{"formula": "OH-covered m-ZrO2(001) with 7.5 nm⁻² bridge-bonded OH, after one-for-one F-for-OH exchange of 7.5 OH nm⁻²", "case": "reaction OH(surface) + HF(g) → F(surface) + H2O(g), 1.07 nm² cell", "xc": "HSE06//r2SCAN+rVV10", "remark": "not checked against measurements", "mean differential reaction energy over the range from zero to this coverage [eV]": -0.44, "mean energy change of the reaction on going from 5.6 nm⁻² to this coverage [eV]": -0.40}
{"formula": "protonolysis reaction HfCl2F2(g) + HF(g) → HfClF3(g) + HCl(g)", "xc": "ωB97M-V//ωB97X-D3(BJ)", "remark": "this method missed its lab check on activation energies", "enthalpy of the singlet transition state relative to the separated reactants at 298 K [kJ/mol]": -11.9}
{"formula": "amorphous In-Ga oxide (In:Ga = 1:2)", "case": "Ga atom (bonded to 5 O; to 4 O without the defect; 2.43 Å from the defect) at interstitial H (charge +1; as a hydroxyl; nearest metals Ga at 2.3 Å, Ga at 2.4 Å, In at 2.5 Å, Ga at 3.0 Å and In at 3.0 Å)", "xc": "r2SCAN", "remark": "such values missed their lab check; a learned potential made the glass", "NQCC C_Q for Ga-71 [MHz]": -16.3, "electric field gradient asymmetry parameter": 0.74}
{"formula": "amorphous In-Zn mixed oxide with a molar In-to-Zn ratio of 2:1", "case": "In atom (with a share of the trapped electrons; neighbours O at 2.11, 2.13 and 2.25 Å; nearest metal In at 2.80 Å; 1.73 Å from the defect) at an O vacancy (charge 0; the missing O was bonded to 3 In; nearest metals In at 1.7 Å, In at 2.3 Å, In at 2.5 Å, In at 3.0 Å and In at 3.2 Å)", "xc": "r2SCAN", "remark": "such values missed their lab check, which had only other elements; a learned potential made the glass; the structure isn't a minimum in HSE06", "C_Q(¹¹⁵In) [MHz]": -269, "electric field gradient asymmetry parameter": 0.74}
{"formula": "one arsenic atom incorporated on the titanium sublattice of Ti5Si3 at 0.2 Å below the Si/Ti-terminated (0001) face", "xc": "RPBE on rescaled rev-vdW-DF2 geometries", "remark": "the same calculation in rev-vdW-DF2 missed its lab check on pure metals; a whole plane shifted sideways, so it may depend on the slab's size", "As-on-Ti defect formation energy E_f (chemical potentials: gas-phase AsH3 − 3/2 H2 for As, elemental solid for Ti) [eV]": -0.23, "E_seg (vs. equivalent site 5.1 Å deep, negative when this site is preferred) [eV]": -1.72}
{"formula": "ordered Hf0.5Zr0.5O2", "sg": "Pc, no. 7", "case": "pair made of silicon incorporated on the hafnium sublattice and carbon incorporated on the oxygen sublattice (SiHf–CO), polar orthorhombic phase, Hf and Zr in alternate (001) planes, charge -1, spin 1/2, on the O site with 2 Hf and 2 Zr at a mean 2.19 Å, about C1 symmetry", "xc": "HSE06", "remark": "this charge is never the stable one", "total carbon spin population [electrons]": 0.70, "total hafnium spin population [electrons]": 0.04, "total oxygen spin population [electrons]": 0.18, "total silicon spin population [electrons]": 0.00, "total zirconium spin population [electrons]": 0.07}
{"formula": "intermediate formed when PtH3F3 undergoes gas-phase ligand exchange with SiH4 to yield PtH4F2 and SiH3F", "case": "triplet, whose only reacting bonds are the old Pt-F and the new Si-F", "xc": "ωB97X-D3(BJ)", "Si–F distance (bond formed in the reaction) [Å]": 1.65, "Mayer bond order of the new Si–F bond made by the reaction": 0.87}
{"formula": "bare Ru(0001)", "case": "band of the in-plane vibration of H bonded to three Ru (2 modes per cell) at the reacting site after the step RuCp2 → C10H9Ru* + H* (RuCp2 dissociates at a C-H bond of a ring), 1.0 nm² cell", "xc": "PBEsol", "remark": "not checked against measurements; the product may have lower forms", "integrated IR absorption intensity per cell, polarised along the surface normal [km/mol]": 0.7}
{"formula": "substitutional Co on the Al sublattice at the Σ3 (112)[1-10] symmetric tilt boundary in L12 Al3Sc", "case": "1.22 solute atoms per nm²", "xc": "r2SCAN + Landauer transport", "remark": "this method missed its lab check on pure metals' clean boundaries; what a magnetic solute adds depends strongly on the functional; the functionals differ on the solute's moment; may not be converged", "RA of the spin-up channel alone [fΩ m²]": 4.14, "RA_↓ [fΩ m²]": 4.06}
{"formula": "amorphous SiO2 with 4.1 OH per nm²", "case": "band of the Si-O stretch of O bonded to Hf and Si (mixed with the symmetric Hf-O stretch of O bonded to Hf and Si; motion of the slab's own bonds; the higher in wavenumber of 2 such; one mode per cell) at the reacting site after the step (O)2HfCl2* + H2O → (O)2HfCl(OH)* + HCl (earlier: HfCl4 binds at O-H and loses Cl as HCl, then the grafted group loses Cl as HCl to another O-H), 1.5 nm² cell", "xc": "HSE06-D3(BJ)", "remark": "not checked against measurements; one small patch, and a learned potential made the glass; the product may have lower forms", "integrated IR absorption intensity per cell, polarised along the surface normal [km/mol]": 330}
{"formula": "aqueous cleavage of the Si-O bond of Si(OSiH3)2(O⁻)-OSiH3 (a cluster model of SiO2 in an alkali) by water (helped by H3PO4)", "case": "3 further explicit waters, etchant at 1 mol/L, associative path", "xc": "r2SCAN-D4/SMD//B3LYP-D4", "remark": "this method missed its lab check; in ωB97M-V/SMD it lies below a neighboring minimum, so is no barrier from that side", "first transition-state free energy referenced to the reactants at infinite separation (silicon–oxygen bond formation, 25 °C) [kJ/mol]": -5.4, "free energy of the third activated complex (H transfer) relative to the sum of the individual reactant free energies at 25 °C [kJ/mol]": -9.8}
{"formula": "(111) surface of β-PbF2", "case": "reaction Pb* + F* + HCl(g) → PbCl* + HF(g) at a top Pb atom (originally bonded to 7 F), 1.35 nm² cell", "xc": "ωB97M-V//r2SCAN+rVV10", "remark": "not checked against measurements; may include a rearrangement of the surface", "reaction energy of the ligand uptake step [eV]": -0.42}
{"formula": "amorphous In-Zn mixed oxide with a molar In-to-Zn ratio of 1:3", "case": "O atom (bonded to 1 In and 3 Zn; 3.37 Å from the defect) at an O vacancy holding one H (charge +1; as H on metal; the missing O was bonded to 1 In and 3 Zn; nearest metals Zn at 1.8 Å, Zn at 2.0 Å, In at 2.4 Å, Zn at 2.5 Å and Zn at 3.0 Å)", "xc": "r2SCAN", "remark": "not checked against measurements; a learned potential made the glass; without the cell's charged background, about 0.2 eV higher per unit of positive charge; with the core hole its sign may differ", "initial-state ΔBE(O 1s) vs. the O mean in the defect-free film [eV]": 0.05, "defect-induced initial-state shift in the O 1s binding energy of the same atom [eV]": 0.18}
{"formula": "α-Al2O3", "sg": "R-3c", "case": "Mg on Al's site next to a vacancy of Al, in its lowest form at each charge", "xc": "r2SCAN", "remark": "the spin is unsure; the supercell may bias an open shell's anisotropy; not checked against measurements", "∂E^f/∂ε_biax, (001) plane, tensile ε > 0, q = -1, E_F = VBM [meV/%]": -275, "lowest slope of formation energy vs. tensile strain among defect orientations, uniaxial stress along [100], charge -1, Fermi level at the valence band maximum [meV/%]": -121, "formation energy change per unit tensile strain under [100] uniaxial stress, highest value over orientations, q = -1, E_F at the valence band maximum [meV/%]": -56}
{"formula": "NO on the Ge(100)-(2×1):Cl surface, one Cl on every dimer atom", "case": "coverage 0.78 per nm², intact", "xc": "rev-vdW-DF2//r2SCAN+rVV10", "remark": "not checked against measurements; at best metastable, as a reacted form is lower in r2SCAN+rVV10", "E_ads (negative for stable adsorption) [eV]": -0.12}
{"formula": "WBr5 adsorbate on tetragonal WSi2(112) (Si termination) precovered with CH3 at 4.8 nm⁻²", "case": "1.24 nm² cell", "xc": "rev-vdW-DF2", "remark": "the surface itself rearranges; the layer rearranges into a higher form than its reference, and a lower one may exist", "net Bader charge of the adsorbate [e]": -1.19, "work function change upon adsorption, ΔΦ [eV]": 0.88, "upper end of the adsorbate's harmonic vibrational spectrum [cm^-1]": 220}
{"formula": "hafnium disilicide", "sg": "Cmcm, no. 63", "case": "suspended 0.47 nm diameter [100]-oriented nanowire, 4 atoms per repeat, as HfSi3", "xc": "r2SCAN", "remark": "magnetic here, unlike the bulk, perhaps spuriously", "largest local magnetic moment on any atom [μ_B]": 0.41, "lowest site magnetic moment (largest moment taken as positive) [μ_B]": 0.03, "sum of local magnetic moments per 4-atom cell [μ_B]": 0.50}
{"formula": "tetragonal SrTiO3", "sg": "I4/mcm", "case": "Tc on Ti's site, charge +2, spin 1/2, about C1 symmetry, nucleus: O with 1 Ti at 1.96 Å, 1 Tc at 1.98 Å and 2 Sr at 2.73 to 2.75 Å, 1.98 Å from the atom with the most spin", "xc": "HSE06", "remark": "some of the distortion may be the host's own", "principal component of A(¹⁷O) with the smallest absolute value [MHz]": 6.22, "¹⁷O HFC principal value A_ii (second largest in magnitude) [MHz]": 6.39, "principal component of A(¹⁷O) with the largest absolute value [MHz]": -17.6, "core contribution to the ¹⁷O Fermi contact term [MHz]": 5.84}
{"formula": "SiH2I2(ads) on TiSi2(111) (C54 phase, Si-terminated, precovered with CH3 at 10.3 × 10¹⁴ cm⁻²)", "case": "1.36 nm² cell", "xc": "rev-vdW-DF2", "remark": "the surface itself rearranges; the layer rearranges into a lower form than its reference; the layer has a lower arrangement that the search missed; may include a further rebuilding of the surface", "maximum I–Si bond distance in the adsorbate [Å]": 2.46, "intra-adsorbate Si–H bond length [Å]": 1.49}
{"formula": "gallium monophosphide", "case": "pair made of magnesium incorporated on the gallium sublattice and magnesium incorporated on the gallium sublattice (MgGa–MgGa), charge -1, spin 1/2, about C2v symmetry, nucleus: Ga with 4 P at 2.31 to 2.37 Å, 2.31 Å from the atom with the most spin, mean of 2 alike", "xc": "HSE06", "remark": "probably depends on the cell's size; the isotropic part lacks core polarization", "isotropic hf interaction constant a of ⁶⁹Ga [MHz]": -48.5, "dipolar hyperfine coupling T(⁶⁹Ga) (A∥ = A_iso + 2T) [MHz]": -1.26}
{"formula": "AlN(0001) slab with three F adatoms per four first-layer Al atoms", "case": "surface Al atom (bonded to 3 N, and to Cl of the adsorbate; 1.7 Å below the adsorbate-free surface's top heavy atom) beside intact adsorbed HCl, coverage 1.00 per nm²", "xc": "PBEsol ΔSCF on r2SCAN+rVV10 geometries", "remark": "its lab check passed, but had no case like this; the slab has an unscreened polarization field; the slab's own field lowers the top's lines by roughly 0.55 eV against the substrate's; at best metastable, as a reacted form is lower; a bond of the surface opens", "Al 2p3/2 chemical shift referenced to the substrate's own Al 2p3/2 line [eV]": 0.40}
{"formula": "*CH3CH(CH3)OH → *CH3C(CH3)OH + *H on N(CH3)2*-precovered Mo(110), 4.5 N(CH3)2* nm⁻²", "case": "1.12 nm² cell", "xc": "harmonic transition-state theory on r2SCAN+rVV10//rev-vdW-DF2", "remark": "the same calculation in rev-vdW-DF2 missed its lab check on clean surfaces' barriers; the layer rearranges into a higher form than its reference, and a lower one may exist; may be too fast, as any rise to the separated fragments isn't counted", "log10 of the forward rate coefficient in s⁻¹ at 200 °C": -5.8, "log10 of the forward rate coefficient in s⁻¹ at 300 °C": -2.9, "log10 of the forward rate coefficient in s⁻¹ at 400 °C": -0.9, "log10 of the reactive uptake coefficient at 300 °C, excluding site blocking by the layer": -15.8}
{"formula": "gaseous Sr(O2CH)", "case": "name: (formato)strontium", "xc": "binary-encounter-Bethe (BEB) theory on G0W0 levels//ωB97X-D3(BJ)", "remark": "not checked against measurements", "total cross section for ionization by electron impact at 50 eV [Å²]": 9.58, "total cross section for ionization by electron impact at 70 eV [Å²]": 9.63, "total cross section for ionization by electron impact at 100 eV [Å²]": 9.11, "total cross section for ionization by electron impact at 200 eV [Å²]": 7.12, "total cross section for ionization by electron impact at 500 eV [Å²]": 4.19, "total cross section for ionization by electron impact at 1000 eV [Å²]": 2.54}
{"formula": "H3PO4-induced splitting of SiF3-OSiH3 (SiO2 model cluster) at its Si–O bond under aqueous conditions", "case": "1 further explicit water, etchant at 1 mol/L, associative path", "xc": "ωB97M-V/C-PCM//B3LYP-D4", "remark": "this method missed its lab check; the change with temperature is unreliable", "log10 of the pseudo-first-order Eyring rate constant per bond in s⁻¹ at 80 °C and 1 mol/L etchant": 3.1, "log10 of the pseudo-first-order Eyring rate constant per bond in s⁻¹ at 160 °C and 1 mol/L etchant": 3.0}
{"formula": "the reaction Al(C2H5)2(EtCp)* → Al(C2H5)2* + (EtCp)* on Al-terminated Ni2Al3(10-11)", "xc": "harmonic transition-state theory on optB88-vdW//rev-vdW-DF2", "remark": "the same calculation in rev-vdW-DF2 missed its lab check on barriers; an adsorbate's ring lies on the surface, and has nearly left its metal", "log10 of the forward rate coefficient in s⁻¹ at 200 °C": 12.8, "log10 of the forward rate coefficient in s⁻¹ at 300 °C": 12.8, "log10 of the forward rate coefficient in s⁻¹ at 400 °C": 12.8}
{"formula": "boron nitride", "sg": "F-43m, no. 216", "case": "pair made of magnesium incorporated on the boron sublattice and magnesium incorporated on the boron sublattice (MgB–MgB), in its lowest form at each charge", "xc": "HSE06", "remark": "the pair may not be bound; not checked against measurements", "relaxation volume of the defect with charge -2, electron chemical potential at the VBM [Å3]": 20.8, "Ω_rel for q = -2 with E_F at the conduction-band minimum [Å3]": 19.7, "lowest (most negative or least positive) strain derivative of the formation energy among defect orientations, (001) biaxial tension, charge state -2, Fermi level at the valence band maximum [meV/%]": -851, "largest (most positive) strain derivative of the formation energy among defect orientations, (001) biaxial tension, charge state -2, Fermi level at the valence band maximum [meV/%]": -752, "lowest slope of formation energy vs. tensile strain among defect orientations, uniaxial stress along [110], charge -2, Fermi level at the valence band maximum [meV/%]": -431, "formation energy change per unit tensile strain under [110] uniaxial stress, highest value over orientations, q = -2, E_F at the valence band maximum [meV/%]": -327}
{"formula": "beryllium selenide", "sg": "F-43m, no. 216", "case": "in shear on (111) along [-1-12], other stresses relaxed", "xc": "r2SCAN", "volumetric strain at a shear strain of 1.4% [%]": 0.0, "volumetric strain at a shear strain of 3.5% [%]": 0.0, "volumetric strain at a shear strain of 7% [%]": 0.0, "volumetric strain at a shear strain of 10.5% [%]": 0.1, "volumetric strain at a shear strain of 14% [%]": 0.1, "volumetric strain at a shear strain of 17.5% [%]": 0.3}
{"formula": "amorphous multicomponent oxide with In, Ga and Zn cations in a mole ratio of 2:3:1", "case": "O atom (bonded to 2 In and 1 Zn; 3.18 Å from the defect) at interstitial H (charge +1; as a hydroxyl; nearest metals Ga at 2.5 Å, In at 2.6 Å, In at 2.6 Å, In at 2.8 Å and Zn at 3.2 Å)", "xc": "HSE06 on r2SCAN geometries", "remark": "such values missed their lab check; a learned potential made the glass; includes a lasting rearrangement of the glass", "nuclear quadrupole coupling constant C_Q of ¹⁷O [MHz]": 6.58}
{"formula": "amorphous In-Ga mixed oxide with a molar In-to-Ga ratio of 1:5", "case": "Ga atom (neighbours O at 1.83, 1.90, 2.12 and 2.24 Å; H at 1.58 Å; nearest metal Ga at 2.88 Å; 1.58 Å from the defect) at an O vacancy holding two H (charge +2; as one H on metal and a hydroxyl; the missing O was bonded to 3 Ga; nearest metals Ga at 1.9 Å, Ga at 2.2 Å, Ga at 2.3 Å, In at 3.5 Å and Ga at 3.7 Å)", "xc": "HSE06 on r2SCAN geometries", "remark": "such values missed their lab check; a learned potential made the glass", "NQCC C_Q for Ga-71 [MHz]": 33.2, "electric field gradient asymmetry parameter": 0.22}
{"formula": "fluorine-terminated bixbyite-type In2O3(111) with a F surface density of 3.4 nm⁻²", "case": "ligand transfer F* + SOCl2 → Cl* + SOFCl, which hands Cl to a top In atom (originally bonded to 3 O and 3 F), 1.78 nm² cell", "xc": "r2SCAN+rVV10", "remark": "the reagent may bind far more strongly at the surface's O", "zero-point correction to the activation barrier from the adsorbed state [eV]": 0.00, "ZPE correction to the adsorption energy before reaction [eV]": 0.03}
{"formula": "near-surface H diffusion into the Al-terminated Al3Ti(110) slab", "case": "the most weakly bound atom of an adsorbed layer of 10.0 H atoms/nm² (7 per cell), with the others left on the surface, from its most stable site up to 2.15 Å deep to that 2.15 to 5 Å deep, no tunneling", "xc": "RPBE + harmonic transition-state theory on rescaled rev-vdW-DF2 geometries and vibrations", "remark": "not checked against measurements", "base-10 logarithm of the rate constant in s⁻¹ at 200 °C": 2.9, "base-10 logarithm of the rate constant in s⁻¹ at 300 °C": 4.7, "base-10 logarithm of the rate constant in s⁻¹ at 400 °C": 6.0}
{"formula": "aqueous reaction of H3PO4 with B(OH)2-OSi(OH)3 (a model cluster for borosilicate glass) that breaks the B–O bond", "case": "4 further explicit waters, etchant at 1 mol/L, associative path", "xc": "r2SCAN-D4/SMD//B3LYP-D4", "remark": "this method missed its lab check", "relative Gibbs energy of the pre-reactive complex (25 °C, separated reactants as zero) [kJ/mol]": 5.7, "first transition-state free energy referenced to the reactants at infinite separation (boron–oxygen bond formation, 25 °C) [kJ/mol]": 29.2, "Gibbs free energy of the first intermediate (adduct) relative to the separated reactants at 25 °C [kJ/mol]": 19.8, "G(TS2) − G(separated reactants) for H transfer at 25 °C [kJ/mol]": 37.8, "free energy of intermediate 2 (an adduct) with respect to the isolated reactants at 25 °C [kJ/mol]": 37.5, "Gibbs free energy change from the isolated reactants to transition state 3 (boron–oxygen bond scission) at 25 °C [kJ/mol]": 46.8}